Computed values

## Si/Ti-terminated (0001) face of Ti5Si3 with one arsenic atom substituted at a top-layer silicon site
RPBE on rescaled rev-vdW-DF2 geometries results
remark: the same calculation in rev-vdW-DF2 missed its lab check on pure metals
E_subst for As replacing Si, with μ(As) = E(AsH3, gas) − (3/2)E(H2, gas) and μ(Si) = E(solid Si) per atom: -1.56 eV
segregation energy ΔE_seg referenced to a like site 5.1 Å beneath the surface (negative values favour this site): -0.88 eV

## non-crystalline In-Zn oxide of metal composition In:Zn = 1:3, O atom (neighbours Zn at 1.91 Å (which has 3 O), Zn at 2.00 Å (4 O), Zn at 2.01 Å (4 O), In at 2.14 Å (5 O); 3.08 Å from the defect) at an O vacancy (charge +2; the missing O was bonded to 2 In and 2 Zn; nearest metals In at 2.2 Å, Zn at 2.5 Å, Zn at 2.5 Å, In at 2.7 Å and In at 3.2 Å), broadening of 1 eV, energy axis shifted so the ZnO peak matches experiment
r2SCAN with half a core hole results
remark: such values missed their lab check; a learned potential made the glass
O K-edge onset energy (σ = 0.25 Mb): 531.65 eV
spectral centroid E_c of the oxygen K-edge absorption in the range 528 to 548 eV: 538.83 eV
O K-edge XAS peak position (1st of 3 peaks): 533.8 eV
position of the 2nd of 3 oxygen K-edge absorption peaks: 540.2 eV
O K-edge XAS peak energy E_peak (3rd of 3): 542.1 eV

## tricarbonyl(2,3-dimethylbutadiene)ruthenium adsorbed on amorphous Si2N2O with 1.7 NH2, 3.4 OH and 3.4 NH per nm², molecular adsorption, coverage 0.85 nm⁻²
r2SCAN+rVV10 results
remark: one small patch, and a learned potential made the glass; the surface is metastable, as it has a lower form
net atoms-in-molecules (Bader) charge on the adsorbate: -0.01 e
vacuum-level change caused by the adsorbate: -0.24 eV

## Al-terminated D022 Al3Ti(101) with a flat, clean surface, cut with its top layer 0.87 Å above the next (Al) layer, termination variant 1, primitive surface cell
PBEsol + Boltzmann transport results
remark: the same calculation in r2SCAN missed its lab check on pure metals
diffuse scattering fraction 1 - p (0 for specular scattering): 0.353
resistivity increase due to surface scattering times film thickness, per surface, for thick films, averaged over the direction of current flow: 10.78 μΩ cm nm
(ρ − ρ_bulk)·d per surface of a thick film, current parallel to [010]: 10.16 μΩ cm nm
(ρ − ρ_bulk)·d per surface of a thick film, current parallel to [10-1]: 11.41 μΩ cm nm
1 - p, unrelaxed (0 for a specular surface): 0.385
thickness-normalized surface resistivity contribution, Δρ·t per surface, thick film, hypothetical perfectly diffuse surface: 30.57 μΩ cm nm

## polar orthorhombic (Pca21) Hf0.5Zr0.5O2 with Ti on 6.25% of the cation sites, (111) film at -3% biaxial strain, one quasi-random Hf15Zr15Ti2O64 cell
r2SCAN+rVV10 results
ECN(Ti): 6.3
mean bond length of titanium atoms: 2.011 Å
ECN(Hf): 6.8
mean bond length of hafnium atoms: 2.108 Å
ECN(Zr): 6.7
mean bond length of zirconium atoms: 2.120 Å

## BN in F-43m, C on B's site, neutral, 1 unpaired electron, 1e20 defects/cm³
r2SCAN + T-matrix and Boltzmann transport results
remark: this method missed its lab check; leaves out scattering by the defect's spin or reorientation
κ_L at 200 K: 1160 W/m-K
κ_L at 400 K: 437 W/m-K
κ_L at 600 K: 325 W/m-K

## substrate-free HfO2 film with a thickness of 8 cation layers, cut parallel to the (011) plane of the polar Pca21 crystal, bulk polarization along c, 1×2 supercell, F⁻ bound to the positive termination and F in place of O on the negative one, 3 of each per 74 Å² cell
LDA on r2SCAN+rVV10 geometries results
remark: not checked against measurements; includes the effect of the field from its faces' net charge; it may have no barrier to the lower form; only metastable
slab excess energy over the bulk crystal and isolated HF and H2O at 0 K, divided by the combined area of both faces: 0.881 J m-2
energy with respect to the bulk monoclinic (P21/c) phase and isolated HF and H2O molecules at 0 K: 303.8 meV per cation

## amorphous InGaZnO4 generated with a cooling rate of 270 K/ps, 13 non-hydroxyl O atoms (those within 4 Å of the defect) at interstitial H (charge +1; as a hydroxyl; nearest metals Zn at 2.4 Å, Zn at 2.5 Å, Zn at 2.6 Å, Ga at 2.6 Å and In at 2.6 Å)
r²SCAN results
remark: not checked against measurements; a learned potential made the glass; without the cell's charged background, about 0.2 eV higher per unit of positive charge
mean initial-state ΔE_B(O 1s) relative to the same atoms with no defect: 0.06 eV

## alpha-Al2O3 in R-3c, rhombohedral, C_Al–C_Al center, charge -4, C1 symmetry, local vibrational mode: the 5th highest of 5, mostly of atoms other than the defect's C and C
r²SCAN results
normalized kinetic energy distribution (KED) weight in the mode for a neighboring O atom 1.31 Å away from the defect's C: 0.38
kinetic energy distribution (KED) fraction for one aluminum atom in the vicinity of the defect: 0.23
normalized kinetic energy distribution (KED) weight in the mode for a neighboring O atom 1.44 Å away from the defect's C: 0.19
modal KE fraction on the other defect C: 0.04

## H_i close to the Si(001)–SiO2 boundary, 7.1 Å into Si from interface 1, 2 Si bonds at q = +1, 1 Si bonds at q = -1
r²SCAN results
remark: one site in one model; a metastable level in HSE06; the same calculation in HSE06 missed its lab check
+1/0 trap level above the silicon valence band edge: 0.62 eV

## a-Ga2O3, O atom (bonded to 3 Ga; 3.31 Å from the defect) at an O vacancy holding one H (charge -1; as H on metal; the missing O was bonded to 3 Ga; nearest metals Ga at 1.8 Å, Ga at 1.9 Å, Ga at 2.4 Å, Ga at 3.3 Å and Ga at 3.6 Å)
HSE06 on r2SCAN geometries results
remark: such values missed their lab check; a learned potential made the glass; metals trap two of the electrons, and in HSE06 such forms are almost never as stable as charge +1
¹⁷O NMR quadrupolar coupling parameter C_Q: 5.74 MHz

## cubic Rh in Fm-3m, cubic, substitutional V (Rh site) at the 1/2⟨110⟩ dislocation of 60° character, Burgers vector b = 1/2⟨110⟩, ξ = ⟨110⟩, glide on (111), linear defect density of 1 per 8.0 Å
r2SCAN on PBEsol geometries results
remark: this method missed its lab check in other metals
E_b to the dislocation, positive if attractive: 0.15 eV